Simulation summary

Task: estimate the PBEsol+DMFT result for the Cr-Pt-Mn compound CrPt6Mn (#123).
Answer: maximum long-time d-shell magnetic moment in the paramagnetic phase 3.909 Bohr magnetons and max. d-shell μ_inst 4.021 Bohr magnetons

Task: estimate the PET-MAD-S 1.6 (machine-learned potential) result for YScAu2Pb2 (P3m1).
Answer: c44 33.34 GPa, νH 0.333, isotropic aggregate VP 3.162 km/s, polycrystalline shear wave velocity 1.583 km/s and Debye temperature (elastic) 183.8 K

Task: estimate the MVS result for Nb2MoSiGe5 (C2).
Answer: computed energy band gap 0.00 eV

Q: What does r2SCAN meta-GGA give for Ti5Si (Cmmm) (at 5 GPa)?
A: The volume per atom is 15.6 Å3/atom.

Q: What does vdW-DF-cx give for TaPtSi (F-43m)?
A: The volume per atom is 17.8 Å3/atom.

Q: What does DFT-LDA give for F1 Nd1 S1 (#129)?
A: The net magnetization is 1.00 Bohr magnetons per atom.

Q: What does GGA-PBEsol give for Hg2 Se3 Te1 Zn2 (#5)?
A: The crystallographic density Dx is 6.951 g/cm³, the mean distance to the closest neighbouring atom is 2.523 Å, the a is 13.25 Å, the unit-cell parameter b is 6.005 Å, the cell parameter along the c axis is 6.012 Å and the β angle of the conventional unit cell is 116.5 °.

Q: What does HSE06 hybrid DFT give for the Ti-Ru-Al compound TiRu4Al3 (#123)?
A: The computed energy band gap is 0.00 eV.

Task: estimate the r2SCAN meta-GGA result for the Sr-Cu-Ga compound SrCu2Ga2 (#129).
Answer: E_form -0.31 eV atom⁻¹

Q: What does r2SCAN meta-GGA give for yttrium nickel selenide (YNiSe3) (#62)?
A: The density of states within about 0.4 eV of the Fermi energy is 0.354 states/eV per atom.

Q: What does OFR2 give for Sr2Ni4Mg3Zn3 (Cmmm)?
A: The E_form is -0.12 eV atom⁻¹.

Q: What does HSE06 hybrid DFT give for As1 Cs2 Cu2 P1 Rb2 (#6)?
A: The computed energy band gap is 1.62 eV.

Q: What does vdW-DF give for Al2 Ga1 In1 N3 P1 (#46) (remark: doubtful: it includes the strain energy of another functional's geometry)?
A: The E_form is -0.62 eV atom⁻¹.

Task: estimate the SOGGA result for scandium selenide (ScSe3) (#63) (-2.4% uniaxial strain along [010]).
Answer: density of states within about 0.2 eV of the Fermi energy 0.215 states/eV per atom

Q: What does DD-r2SCANH give for barium strontium scandium oxide (BaSrSc4O8) (#162) (on the lattice of BaSrAl4O8)?
A: The computed lowest direct bandgap is 7.191 eV.

Task: estimate the DFT-LDA result for lithium tantalum oxide (Li2TaO3) (#12) (Imm2 order) (remark: doubtful: it includes the strain energy of another functional's geometry).
Answer: ΔE relative to the C2/m configuration -29.69 meV/atom

Task: estimate the GGA-PBEsol result for Na2CdBr4 (Cmmm) (-2.25% uniaxial strain along [001], other dimensions held).
Answer: median energy of optical excitations 7.830 eV, E_strained − E_unstrained 2.213 meV/atom and uniaxial stress (tension positive) -0.912 GPa

Task: estimate the r2SCAN meta-GGA result for the Ti-Ag-Al compound Ti2AgAl3 (#194).
Answer: net magnetization 0.29 Bohr magnetons per atom

Task: estimate the rev-vdW-DF2 result for Mo1 Nb1 Se1 Te3 (#187) (-0.75% uniaxial strain along [1-100]).
Answer: density of states within about 0.4 eV of the Fermi energy 0.551 states/eV per atom, E_strained − E_unstrained 0.490 meV/atom and uniaxial stress (tension positive) -0.704 GPa

Q: What does BEEF-vdW give for the Cr-Pt-Ag compound CrPt4Ag3 (#139) (remark: doubtful: it includes the strain energy of another functional's geometry)?
A: The E_form is 0.02 eV atom⁻¹.

Q: What does r2SCAN meta-GGA give for Ge3Si (C2/m) (+1% uniaxial strain along [100])?
A: The computed lowest direct bandgap is 0.793 eV.

Task: estimate the HSE06+D3(BJ) result for C10H10Br6IN2P (#12).
Answer: E_form -0.15 eV atom⁻¹

Task: estimate the EAM (force field) result for the Ti-Co-Ag compound Ti4CoAg (#123) (remark: doubtful: it relaxed to a cell whose proportions differ from the given one's by over 8%).
Answer: lowest zone-center optical phonon frequency (negative if imaginary) 77.20 cm-1

Task: estimate the HSEsol result for C2H7NS (#9) (at 1.5 GPa).
Answer: computed energy band gap 4.89 eV

Q: What does r2SCAN meta-GGA give for Ba4TiRuO8 (Cmmm) (-1.5% uniaxial strain along [010])?
A: The maximum spin magnetic moment on a single atom is 1.414 Bohr magnetons, the E_strained − E_unstrained is 1.951 meV/atom and the uniaxial stress (tension positive) is -2.540 GPa.

Q: What does r2SCAN+SOC give for cubic perovskite BaFeO3 (-1.2% uniaxial strain along [001])?
A: The density of states within about 0.2 eV of the Fermi energy is 0.139 states/eV per atom, the maximum spin magnetic moment on a single atom is 3.445 Bohr magnetons and the maximum magnitude of the site-projected orbital moment is 0.015 Bohr magnetons.

Task: estimate the LAK result for Sc4RhAg3 (P4/mmm).
Answer: density of states within about 0.2 eV of the Fermi energy 0.755 states/eV per atom

Q: What does HSE06 hybrid DFT give for Sr3Hf2S7 (I4/mmm)?
A: The computed lowest direct bandgap is 1.792 eV and the hole effective mass mh* harmonically averaged over directions is 0.691 mₑ.

Q: What does GGA-PBEsol give for the Zn-Al-Ga compound Zn3Al4Ga (#166) (+1.2% shear strain between [1-100] and [11-20])?
A: The computed energy band gap is 0.00 eV.

Task: estimate the PET-OMat-S (machine-learned potential) result for Co4 Ge3 Nb4 Si1 (#215).
Answer: GH 92.10 GPa, Hill Young's modulus EH 236.2 GPa, c11 310.4 GPa, c12 116.1 GPa, c44 88.88 GPa and νH 0.282

Q: What does rVV10 give for C6H3Cl3 (C2/c) (at 4 GPa)?
A: The hole effective mass mh* harmonically averaged over directions is 1.383 mₑ.

Q: What does DFT-LDA give for a sheet of Sn4Se3Te5?
A: The density of states within about 0.2 eV of the Fermi energy is 0.385 states/eV per atom.